DFT results

ordered Hf<sub>0.8</sub>Zr<sub>0.2</sub>C (C2/m) was studied in DFT-r2SCAN (remark: doubtful: it includes the strain energy of another functional's geometry), where its formation enthalpy equals -1.12 eV/atom.

Y substituting for Hf in monoclinic HfO2 (P21/c) (1 in 8) was studied in DFT-PBEsol (remark: doubtful), where its total spin moment m<sub>s</sub> of the cell equals 0.180 μ_B and its highest spin moment of any atom equals 0.023 μ_B.

Within DFT (LDA), TiMoSi<sub>4</sub>(110) (F222) (4.0 Å thick) is found to have an average DOS within approximately ±0.2 eV of the Fermi level of 0.613 states/eV per atom.

Within MACE-MPA-0 (machine-learned potential), a neutral C vacancy (3-fold site) in WSiC2 (P63mc) (32-atom cell, from the pure elements) is found to have a defect formation energy of 1.28 eV.

Within DFT-r2SCAN, ordered Sc<sub>0.6</sub>Al<sub>0.4</sub>N (Immm) is found to have a B<sub>0</sub> of 231 GPa.

Cs2LiSbI6 (Amm2) was studied in DFT-PBE, where its formation enthalpy equals -1.10 eV/atom.

Within DFT (LDA), the (010) surface of Sn2PbSi (P21/m) (8.9 Å film) is found to have an average DOS within approximately ±0.2 eV of the Fermi level of 0.376 states/eV per atom.

Y3Hf (Imm2) was studied in DFT-PBEsol, where its ρ<sub>calc</sub> equals 6.601 g/cm^3, its mean distance to the closest neighbouring atom equals 3.290 Å, its a-axis length equals 3.449 Å, its unit-cell edge length b equals 10.78 Å, its length of lattice vector c equals 6.023 Å and its mean Y–neighbor distance (12 nearest neighbors) equals 3.416 Å.

Within HSE06@PBE, the point defect V<sub>Se</sub>[0] (site 2 of 4) in a sheet of BiSb<sub>3</sub>Se<sub>4</sub>Te<sub>2</sub> (supercell size: 20 atoms) is found to have a theoretical largest energy gap near the Fermi level of 0.690 eV and a theoretical occupied-unoccupied gap of 0.529 eV.

InLiO (P4/mmm) was studied in PW91, where its average DOS within approximately ±0.2 eV of the Fermi level equals 0.160 states/eV per atom.

Within HSEsol, a neutral Se vacancy (next to 1 Bi and 5 Sb) in a sheet of BiSb3Se2Te4 (20-atom cell) (remark: doubtful) is found to have a theoretical largest energy gap near the Fermi level of 0.523 eV.

Within DFT-PBE, L21 ZrCu<sub>2</sub>Al is found to have a theoretical band gap of 0.00 eV.

Within DFT (LDA), GdCo<sub>3</sub>B<sub>2</sub> (P6/mmm) is found to have an a-axis length of 4.934 Å and a length of lattice vector c of 2.930 Å. Experimentally, it has a = 5.056 Å (298 K).

Within RPBE, the point defect Bi<sub>i</sub>[0] in cubic PtBi<sub>2</sub> (supercell size: 24 atoms) is found to have an average DOS within approximately ±0.4 eV of the Fermi level of 0.415 states/eV per atom.

Within DFT (LDA), Zn<sub>6</sub>Se<sub>2</sub>STe<sub>3</sub> (P31m) is found to have an electron effective mass m* of 0.10 m_0.

Zn substituting for Tl in NaTlIn2C2 (P-6m2) (1 in 4) was studied in optB88-vdW, where its average DOS within approximately ±0.4 eV of the Fermi level equals 0.278 states/eV per atom.